Simulation summary

- Al₂Zr₂SiTe (Cmcm): r2SCAN+rVV10 E_form -0.63 eV/atom
- Rb2CuAlAs2 (Ibam): r2SCAN+rVV10 E_form -0.51 eV/atom
- VMg₂S₃ (P3̄m1): r2SCAN+rVV10 E_form -1.53 eV/atom
- pyrochlore Ce₂La₂O₇: r2SCAN E_form -3.69 eV/atom
- TlTa₄Te₂ (I4/mmm): r2SCAN E_form -0.18 eV/atom
- Na₂TeO₄ (Pbcn): r2SCAN E_form -1.55 eV/atom [lab value: Na2TeO4 (phase not stated): formation enthalpy = -313 kcal/mol (298 K)]
- ZrSc₂O₅ (Cmcm): r2SCAN E_form -3.79 eV/atom
- MoO₃ (P6̄2m): r2SCAN E_form -2.04 eV/atom [lab value: MoO3 (molybdite, Pnma): formation enthalpy = -745.2 kJ/mol, or -1.9308 eV/atom (298.15 K)]
- BaLiTeF (P4/nmm): r2SCAN+rVV10 E_form -2.61 eV/atom
- IrNa₂N (Cmcm): r2SCAN E_form -0.15 eV/atom
- ZnHf₄C₃Br (P2₁/m): r2SCAN E_form -0.95 eV/atom
- AuIrNi₄TaTe₂ (C2/m): r2SCAN E_form -0.24 eV/atom